Calculated properties

reaction SiCH3* + H* → CH4* + Si* on Ru/Si-terminated CsCl-type RuSi(110) by rev-vdW-DF2 (remark: not checked against measurements) -> reaction energy with each species adsorbed separately 0.46 eV
GaF3 (bulk) (R-3c), etch reaction GaF3(s) + 2 Hhfac(g) → GaF(hfac)2(g) + 2 HF(g) by rev-vdW-DF2//r²SCAN+rVV10 (remark: only r2SCAN+rVV10 has a lab check's verdict) -> ΔE_rxn per atom removed (overall reaction) 1.43 eV
the gas-phase dissociative electron attachment e⁻ + C2F5CN → CF3CFCN⁻ + F, parent molecule: pentafluoropropionitrile by CCSD(T)//ωB97X-D3(BJ) (remark: not checked against measurements) -> reaction threshold energy from thermochemistry at 0 K 1.95 eV
gas-phase dissociative ionization e⁻ + SiF2(OEt) → SiF(OEt) + F⁺ + 2 e⁻ by PBE0-D3(BJ)//ωB97X-D3(BJ) (remark: not checked against measurements) -> reaction threshold energy from thermochemistry at 0 K 21.94 eV